We ran r2SCAN+rVV10 with HSE06 band edges on Fm-3m CoSi2(111) on P-3m1 HfS2(0001) (remark: this method failed a lab check: a barrier's change between two metals on one substrate) and found that its n-SBH is 0.23 eV and its p-SBH is 1.61 eV.

When TiGa3 on AlN(10-10) is calculated with r2SCAN with HSE06 band edges (remark: this method failed its lab check), the n-SBH is 2.35 eV and the p-SBH is 3.26 eV.

When the orthorhombic NdBO₃(011)/hexagonal MoS₂(0001) interface is calculated with r2SCAN+rVV10, the work of separation (WoS) is 0.46 J/m2, the closest atomic contact across the interface is 3.16 Å and the dipole-induced potential shift at the interface is -0.26 eV.

When I-42d ZnSnP2(100) on Fd-3m Ge(100), fit 2 is calculated with r2SCAN+rVV10 with HSE06 band edges (remark: this method missed its lab check), the valence-band offset (ZnSnP₂ minus Ge) is -0.82 eV and the conduction-band offset (ZnSnP₂ minus Ge) is 0.22 eV.

We ran DFT (r2SCAN) on a film of CrRu on amorphous Al₂O₃ (remark: a learned potential made the glass; this method failed a lab check: effective work function on HfO₂) and found that its WF_eff is 4.228 eV.

When L12 Ni₃Si(111) deposited on trigonal GaPO₄(0001) is calculated with r2SCAN+rVV10 with HSE06 band edges (remark: this method failed a lab check: a barrier's change between two metals on one substrate), the n-SBH is 2.55 eV and the p-SBH is 4.17 eV.

When substitutional Ti on the Ni site at the NiGe(101)/Ge(111) interface (1.79×10¹⁴ cm⁻²) is calculated with DFT (r2SCAN) (remark: an idealized interface; this method failed its lab check), the total energy with the impurity replacing Ge in the interior of Ge minus that with it at the main interface site is 2.19 eV, the ΔE (substituting for Ni in NiGe atomic layer 2, relative to the main interface site) is 0.00 eV, the energy to move the dopant from the main interface site to the Ge site in the third atomic layer of NiGe is -0.10 eV and the dopant energy on the Ni sublattice deep inside NiGe, relative to the primary interface site is 0.70 eV.

We ran r2SCAN+rVV10 with HSE06 band edges on P4/nmm ZrSiS(001) on I-4 ZnGa2Se4(001) (remark: this method failed a lab check: a barrier's change between two metals on one substrate) and found that its n-SBH is 1.68 eV and its p-SBH is 0.74 eV.

We ran DFT (r2SCAN) on Se substituting for Ge at the PdGe(001)/Ge(111) interface (1.2×10¹⁴ cm⁻²) (remark: an idealized interface; this method failed its lab check) and found that its total energy with the impurity replacing Ge in the interior of Ge minus that with it at the main interface site is 2.40 eV, its energy for Ge-site substitution in the sixth atomic plane of Ge with respect to the main interfacial site is 2.28 eV, its solute energy relative to the main interface site (Ge site, third atomic layer on the Ge side) is 1.53 eV, its substitutional impurity energy in the first atomic plane of germanium, referenced to the principal interfacial site is 1.15 eV, its energy difference ΔE for Ge-site substitution in the first PdGe atomic layer, measured from the main interface site is 0.00 eV and its energy with respect to the main interfacial site when substituting for germanium in the fourth atomic layer of PdGe is 1.00 eV.

When a Fe₃Si/CdSe(0001) stack is calculated with r2SCAN with HSE06 band edges (remark: this method failed a lab check: a barrier's change between two contacts on one III–V crystal; this method failed a lab check: a barrier's change between two nitrides or other such compounds on Si or Ge), the n-SBH is -0.25 eV and the p-SBH is 1.66 eV.

When the monoclinic TaSb₂(001)/tetragonal Ba₂ZnN₂(110) interface is calculated with r2SCAN+rVV10, the closest atomic contact across the interface is 1.82 Å and the dipole-induced potential shift at the interface is 1.72 eV.

We ran hybrid DFT (HSE06) on Ga_Ge at the Al(001)/Ge(001) interface (1.55×10¹⁴ cm⁻²) (remark: an idealized interface; the same calculation in r2SCAN failed its lab check) and found that its total energy with the impurity replacing Ge in the interior of Ge minus that with it at the main interface site is 0.65 eV, its solute energy relative to the main interface site (Ge site, third atomic layer on the Ge side) is 0.26 eV, its energy at the substitutional site in the second Ge atomic layer relative to the main interface site is 0.00 eV and its substitutional impurity energy in the first atomic plane of germanium, referenced to the principal interfacial site is 0.06 eV.

We ran r2SCAN with HSE06 band edges on a La₅Si₃/Si(001) stack, with segregated Sb (remark: this method failed its lab check) and found that its n-SBH is 0.26 eV and its p-SBH is 0.86 eV.

We ran r2SCAN+rVV10 on the CsCl-type VTc(100)/tetragonal Sr₄As₂O(001) interface and found that its closest atomic contact across the interface is 2.58 Å and its dipole-induced potential shift at the interface is 1.74 eV.

We ran DFT (r2SCAN) on a Ti₃Pt₅/AlN(0001) stack and found that its interface energy E_int is 2.25 J/m2.

When the interface between amorphous Si₀.₆Ta₀.₄O₁.₈₉N₀.₂₁ and GaN is calculated with r2SCAN with hybrid band edges (remark: a learned potential made the glass), the valence-edge offset (hole barrier) is 1.097 eV.

When tetragonal Sr₂Nb₅O₉(001) deposited on orthorhombic Si₂N₂O(010) is calculated with r2SCAN+rVV10 with HSE06 band edges (remark: this method failed a lab check: a barrier's change between two metals on one substrate), the n-SBH is 2.56 eV and the p-SBH is 4.09 eV.

When the hexagonal Ru(0001)/trigonal SrZn₂As₂(0001) interface is calculated with r2SCAN+rVV10 (remark: this method failed a lab check: work of separation), the work of separation (WoS) is 2.42 J/m2.

We ran DFT (r2SCAN) on an YSi/AlN(101̄0) stack and found that its interface energy E_int is 1.36 J/m2.

We ran r2SCAN+rVV10 on single-layer SnSe on a Sb(011̄2) electrode and found that its rigid work of separation is 0.456 J/m2, its contact work function is 4.223 eV and its shift of the vacuum level caused by the 2D overlayer is -0.045 eV.

We ran r2SCAN+rVV10 on the tetragonal Ni₃P(110)/trigonal TiSe₂(0001) interface and found that its work of separation (WoS) is 1.06 J/m2, its closest atomic contact across the interface is 2.31 Å and its junction contact potential is -0.63 eV.

When Cmcm TiSi2(021) on Ia-3 Y2O3(110) is calculated with r2SCAN+rVV10 (remark: this method failed a lab check: work of separation), the work of separation (WoS) is 1.43 J/m2.

We ran r2SCAN+rVV10 on Im-3m Cr(100) on I4/mcm KN3(001) and found that its closest atomic contact across the interface is 1.96 Å and its dipole-induced potential shift at the interface is 0.05 eV.

We ran r2SCAN+rVV10 with HSE06 band edges on TaN(101̄0) [P6̄2m] deposited on rhombohedral Ga₂O₃(0001) (remark: this method failed a lab check: a barrier's change between two metals on one substrate) and found that its n-SBH is 0.40 eV and its p-SBH is 4.23 eV.